Simulation summary

When a surface Si atom (bonded to 2 Si and Ge, and to N of the adsorbate; 0.7 Å below the adsorbate-free surface's top heavy atom) beside intact adsorbed NH3 on buckled-dimer Si$_{0.5}$Ge$_{0.5}$(100)p(2×2) surface without adsorbates (adsorbed at an areal density of 0.82/nm²) is calculated with r2SCAN+rVV10 (remark: one random arrangement of the alloy), the shortest Si–Si bond is 2.35 Å, the max. Si-Si bond distance is 2.36 Å, the r(Si-Ge) is 2.51 Å and the Si(surface)-N(adsorbate) bond distance is 1.96 Å.
When a surface Si atom (bonded to 3 Si, and to N of the adsorbate; 0.4 Å below the adsorbate-free surface's top heavy atom; one of 2 alike) beside intact adsorbed Zr(NEtMe)4 on clean Si(100)-p(2×2) surface with asymmetric dimers (adsorbed at an areal density of 0.42/nm²) is calculated with r2SCAN+rVV10 (remark: partly dissociated, with a bond stretched by over 18%), the shortest Si–Si bond is 2.35 Å, the max. Si-Si bond distance is 2.38 Å and the Si(surface)-N(adsorbate) bond distance is 1.85 Å.